Relaxed structures from a DFT study of these cases:
- solid Ir(thd)3; molecular crystal, hypothetical packing copied from the Sc analogue, an ordered model of a disordered crystal
- gaseous Ir(thd)3; hypothetical packing copied from the Sc analogue, an ordered model of a disordered crystal

They can include metastable forms, forms that only their symmetry keeps from distorting, and reference structures, such as a clean host or a free molecule. Many lattices were held, and may come from another functional.

The crystal (IrC33H57O6), relaxed in rev-vdW-DF2 with the lattice free:
{"group": "C2/c", "cell": {"a": 19.997, "b": 17.463, "c": 22.719, "beta": 114.42}, "sites": [["C", "4e", 0, 0.1462, 0.75], ["C", "4e", 0, 0.3502, 0.25], ["C", "8f", 0.0057, 0.4059, 0.8871], ["C", "8f", 0.0065, 0.0959, 0.3877], ["C", "8f", 0.0521, 0.1109, 0.7322], ["C", "8f", 0.0528, 0.1236, 0.1672], ["C", "8f", 0.0538, 0.3855, 0.3048], ["C", "8f", 0.0577, 0.4464, 0.6521], ["C", "8f", 0.0628, 0.38, 0.8711], ["C", "8f", 0.0681, 0.0555, 0.3903], ["C", "8f", 0.0937, 0.2122, 0.098], ["C", "8f", 0.0971, 0.2524, 0.3535], ["C", "8f", 0.1009, 0.244, 0.7221], ["C", "8f", 0.1026, 0.4382, 0.5617], ["C", "8f", 0.1037, 0.2507, 0.9205], ["C", "8f", 0.1054, 0.1353, 0.652], ["C", "8f", 0.1077, 0.3655, 0.4238], ["C", "8f", 0.1099, 0.1572, 0.7193], ["C", "8f", 0.1106, 0.3389, 0.3603], ["C", "8f", 0.1171, 0.4686, 0.6291], ["C", "8f", 0.1174, 0.1625, 0.1592], ["C", "8f", 0.1207, 0.4431, 0.1291], ["C", "8f", 0.1227, 0.0669, 0.5138], ["C", "8f", 0.1247, 0.0568, 0.9584], ["C", "8f", 0.1273, 0.3348, 0.9213], ["C", "8f", 0.1295, 0.0312, 0.4549], ["C", "8f", 0.1498, 0.3675, 0.9897], ["C", "8f", 0.1611, 0.2127, 0.2181], ["C", "8f", 0.1663, 0.096, 0.1552], ["C", "8f", 0.1854, 0.1327, 0.7714], ["C", "8f", 0.1869, 0.3573, 0.3619], ["C", "8f", 0.1911, 0.4367, 0.678], ["C", "8f", 0.1939, 0.3388, 0.9042], ["C", "8f", 0.2042, 0.053, 0.4553], ["H", "4e", 0, 0.2084, 0.75], ["H", "4e", 0, 0.2879, 0.25], ["H", "8f", 0.0049, 0.1092, 0.4339], ["H", "8f", 0.011, 0.3917, 0.9354], ["H", "8f", 0.0434, 0.2376, 0.353], ["H", "8f", 0.0488, 0.2643, 0.6841], ["H", "8f", 0.0517, 0.1516, 0.6138], ["H", "8f", 0.0518, 0.4618, 0.5239], ["H", "8f", 0.0537, 0.3524, 0.4238], ["H", "8f", 0.0542, 0.2568, 0.0971], ["H", "8f", 0.0564, 0.2459, 0.9335], ["H", "8f", 0.0685, 0.4187, 0.0939], ["H", "8f", 0.0691, 0.1784, 0.0531], ["H", "8f", 0.0712, 0.0745, 0.9573], ["H", "8f", 0.0726, 0.0481, 0.5186], ["H", "8f", 0.0884, 0.2242, 0.8726], ["H", "8f", 0.099, 0.3752, 0.5597], ["H", "8f", 0.1, 0.2281, 0.31], ["H", "8f", 0.1035, 0.2637, 0.769], ["H", "8f", 0.1075, 0.3586, 0.0081], ["H", "8f", 0.1127, 0.0733, 0.6486], ["H", "8f", 0.1167, 0.4276, 0.4306], ["H", "8f", 0.1227, 0.13, 0.512], ["H", "8f", 0.1279, 0.2617, 0.2211], ["H", "8f", 0.1308, 0.0835, 0.917], ["H", "8f", 0.1312, 0.4202, 0.1772], ["H", "8f", 0.1382, 0.0629, 0.1104], ["H", "8f", 0.1393, 0.2235, 0.3958], ["H", "8f", 0.1425, 0.2411, 0.0974], ["H", "8f", 0.1456, 0.2727, 0.7142], ["H", "8f", 0.1484, 0.4548, 0.5494], ["H", "8f", 0.1486, 0.1656, 0.6429], ["H", "8f", 0.1495, 0.2175, 0.9561], ["H", "8f", 0.1501, 0.3356, 0.4651], ["H", "8f", 0.1614, 0.4294, 0.9911], ["H", "8f", 0.1652, 0.4242, 0.1157], ["H", "8f", 0.1684, 0.0782, 0.0035], ["H", "8f", 0.1699, 0.0491, 0.5581], ["H", "8f", 0.1791, 0.1801, 0.2634], ["H", "8f", 0.1794, 0.0569, 0.1965], ["H", "8f", 0.182, 0.3137, 0.8566], ["H", "8f", 0.1904, 0.3388, 0.3169], ["H", "8f", 0.1907, 0.3736, 0.6779], ["H", "8f", 0.1915, 0.1504, 0.8201], ["H", "8f", 0.192, 0.0702, 0.7714], ["H", "8f", 0.1979, 0.4192, 0.3678], ["H", "8f", 0.2002, 0.3385, 0.0234], ["H", "8f", 0.2023, 0.4565, 0.7271], ["H", "8f", 0.2097, 0.1157, 0.4528], ["H", "8f", 0.2099, 0.2352, 0.213], ["H", "8f", 0.2108, 0.0274, 0.4138], ["H", "8f", 0.2108, 0.3987, 0.9033], ["H", "8f", 0.2181, 0.1186, 0.1561], ["H", "8f", 0.2297, 0.1596, 0.7619], ["H", "8f", 0.2298, 0.3269, 0.4026], ["H", "8f", 0.2361, 0.4557, 0.6653], ["H", "8f", 0.2404, 0.3074, 0.9409], ["H", "8f", 0.2488, 0.0326, 0.5003], ["Ir", "4e", 0, 0.0388, 0.25], ["Ir", "4e", 0, 0.4648, 0.75], ["O", "8f", 0.0589, 0.0381, 0.726], ["O", "8f", 0.0615, 0.1153, 0.2265], ["O", "8f", 0.0626, 0.4584, 0.3149], ["O", "8f", 0.0664, 0.3891, 0.8161], ["O", "8f", 0.0726, 0.4708, 0.7099], ["O", "8f", 0.079, 0.0324, 0.3409]]}

A free molecule (33 C, 57 H, 1 Ir and 6 O atoms), relaxed in rev-vdW-DF2:
97
pbc="F F F"
H -4.174 0.017 -1.119
H 1.678 3.361 2.137
H 2.496 -3.378 -1.017
H -3.365 3.466 -0.162
H -3.242 4.45 -1.647
H -1.77 3.745 -0.912
H -2.664 3.351 -3.872
H -2.376 1.591 -3.96
H -1.19 2.643 -3.144
H -5.099 2.011 -1.357
H -4.693 1.229 -2.913
H -4.892 2.993 -2.823
H -4.269 -3.322 2.013
H -4.051 -1.565 2.236
H -2.623 -2.627 2.122
H -3.665 -4.422 -0.205
H -2.017 -3.729 -0.103
H -3.021 -3.44 -1.55
H -5.671 -2.95 -0.009
H -5.109 -1.969 -1.381
H -5.53 -1.187 0.172
H -1.966 3.748 2.335
H -2.492 3.308 3.984
H -2.545 2.093 2.67
H 0.25 4.552 3.333
H -0.307 4.042 4.942
H 1.244 3.438 4.319
H -1.086 1.724 5.401
H 0.431 1.042 4.753
H -1.136 0.504 4.092
H 3.873 3.859 -1.851
H 2.153 4.133 -1.463
H 2.668 2.566 -2.14
H 5.268 2.253 -0.449
H 4.067 0.956 -0.732
H 4.533 1.394 0.934
H 4.553 4.463 0.465
H 3.854 3.668 1.893
H 2.865 4.793 0.914
H -0.189 -3.298 -4.703
H -0.563 -3.738 -3.013
H -0.883 -2.079 -3.589
H 2.176 -4.05 -4.441
H 1.849 -4.56 -2.77
H 3.212 -3.456 -3.124
H 1.749 -1.727 -5.223
H 2.743 -1.055 -3.901
H 1.06 -0.503 -4.112
H 2.398 -3.884 3.533
H 1.1 -4.147 2.335
H 1.22 -2.582 3.183
H 4.319 -2.292 3.02
H 3.148 -0.985 2.667
H 4.382 -1.43 1.457
H 4.141 -4.498 1.866
H 4.255 -3.701 0.282
H 2.902 -4.817 0.632
O -1.117 1.314 -1.03
O -1.493 -1.304 0.33
O -0.535 0.921 1.704
O 1.584 1.18 -0.368
O 0.382 -0.921 -1.745
O 1.179 -1.192 1.108
C -3.126 0.013 -0.838
C 1.257 2.517 1.6
C 1.87 -2.53 -0.762
C -2.379 1.134 -1.237
C -2.687 -1.114 -0.121
C 0.104 1.945 2.164
C 1.933 2.135 0.429
C 1.158 -1.95 -1.826
C 1.872 -2.15 0.591
C -2.835 3.571 -1.123
C -2.262 2.484 -3.324
C -4.511 2.113 -2.282
C -3.64 -2.46 1.741
C -3.043 -3.547 -0.453
C -5.063 -2.074 -0.286
C -1.976 2.939 3.083
C 0.214 3.702 4.033
C -0.586 1.37 4.485
C 2.959 3.382 -1.463
C 4.339 1.794 -0.075
C 3.635 4.007 0.868
C -0.19 -2.93 -3.664
C 2.175 -3.712 -3.393
C 1.726 -1.375 -4.179
C 1.804 -3.401 2.741
C 3.705 -1.827 2.232
C 3.551 -4.036 1.059
C -3.019 2.309 -1.992
C -3.628 -2.282 0.209
C -0.539 2.505 3.442
C 3.211 2.847 -0.039
C 1.236 -2.508 -3.255
C 2.739 -2.871 1.635
Ir 0 0 0

A free molecule (33 C, 57 H, 1 Ir and 6 O atoms), relaxed in rev-vdW-DF2:
97
pbc="F F F"
H 2.715 3.332 -0.45
H -3.294 0.257 2.786
H 0.579 -3.589 -2.336
H 0.813 3.974 2.627
H 1.877 3.649 4.024
H 0.765 2.379 3.428
H 3.841 2.039 3.795
H 4.163 1.229 2.237
H 2.733 0.766 3.196
H 3.902 4.277 2.708
H 2.89 4.673 1.302
H 4.265 3.542 1.131
H 0.67 3.497 -4.542
H 0.02 3.907 -2.93
H -0.252 2.28 -3.607
H 2.614 1.863 -4.768
H 1.696 0.641 -3.836
H 3.335 1.117 -3.314
H 2.967 4.155 -3.846
H 3.748 3.475 -2.402
H 2.385 4.62 -2.233
H -2.049 3.687 2.358
H -3.205 4.581 1.333
H -1.764 3.811 0.601
H -4.015 2.3 3.237
H -5.107 3.187 2.15
H -5.064 1.411 2.093
H -4.706 3.327 -0.303
H -4.611 1.549 -0.43
H -3.269 2.553 -1.037
H -2.244 -4.155 3.276
H -1.222 -3.578 1.924
H -2.984 -3.294 1.897
H -3.229 -2.536 4.899
H -4.039 -1.672 3.575
H -3.004 -0.781 4.731
H -0.766 -2.9 4.931
H -0.465 -1.152 4.723
H 0.258 -2.318 3.583
H 4.939 -2.453 -1.62
H 3.695 -1.666 -2.631
H 3.985 -1.085 -0.969
H 2.161 -4.975 -1.612
H 3.883 -4.69 -1.947
H 2.652 -3.974 -3.011
H 3.297 -2.517 1.032
H 4.254 -3.882 0.377
H 2.528 -4.106 0.775
H -3.292 -2.082 -4.259
H -1.636 -1.426 -4.375
H -2.768 -0.763 -3.167
H -3.981 -3.485 -2.245
H -3.461 -2.169 -1.149
H -2.811 -3.818 -0.938
H -2.417 -4.393 -3.964
H -1.236 -4.803 -2.701
H -0.742 -3.817 -4.111
O 1.099 1.036 1.325
O 0.598 1.048 -1.606
O -1.482 1.339 0.22
O -0.578 -1.178 1.522
O 1.58 -1.218 -0.236
O -1.218 -1.026 -1.225
C 2.034 2.496 -0.337
C -2.467 0.193 2.087
C 0.434 -2.689 -1.75
C 1.843 2.031 0.976
C 1.452 2.013 -1.522
C -2.371 1.237 1.151
C -1.627 -0.925 2.23
C 1.548 -2.247 -1.015
C -0.845 -2.109 -1.82
C 1.426 3.203 3.123
C 3.367 1.611 2.896
C 3.447 3.862 1.796
C 0.473 3.102 -3.532
C 2.395 1.486 -3.756
C 2.78 3.781 -2.827
C -2.54 3.703 1.372
C -4.443 2.311 2.222
C -4.025 2.463 -0.245
C -2.095 -3.341 2.548
C -3.112 -1.722 4.168
C -0.635 -2.099 4.185
C 3.944 -1.981 -1.604
C 2.885 -4.224 -1.964
C 3.266 -3.394 0.37
C -2.447 -1.683 -3.675
C -3.129 -3.07 -1.683
C -1.557 -4.009 -3.394
C 2.534 2.692 2.179
C 1.789 2.614 -2.895
C -3.358 2.414 1.145
C -1.888 -2.005 3.291
C 2.897 -2.98 -1.069
C -1.975 -2.736 -2.651
Ir 0 0 0
